DFT results

Si(111) with H termination away from the reaction site, reaction SiH3Cl(g) → SiH3* + Cl* (dissociative adsorption) at two neighbouring top atoms (bare Si and bare Si), 1.15 nm² surface cell by transition-state theory on HSE06-D3(BJ)//r2SCAN+rVV10 (remark: r2SCAN+rVV10 missed its lab check on barriers) => log10 of the rate constant of crossing the barrier in s⁻¹ (from the adsorbed state, 800 °C) 10.7, log10 of the rate constant of crossing the barrier in s⁻¹ (from the adsorbed state, 1000 °C) 10.8
low-cristobalite SiO2(101) carrying 4.9 single (Q³) SiOH groups per 100 Å², reaction O-InMe2* + NH2 → O-InMe(CH2)* + NH3 (hydrogen abstraction by a radical; following O-H* + InMe3 → O-InMe2* + CH4; the grafted In is bonded to one O and one OH of the surface), 1.63 nm² supercell by transition-state theory on r2SCAN+rVV10 (remark: not checked against measurements; depends by tenths of an eV on whether the radical is hydrogen-bonded; depends on whether the radical takes a hydrogen bond) => log10 of the rate constant of crossing the barrier in s⁻¹ (from the adsorbed state, 300 °C) 9.2, log10 of the rate constant of crossing the barrier in s⁻¹ (from the adsorbed state, 400 °C) 9.6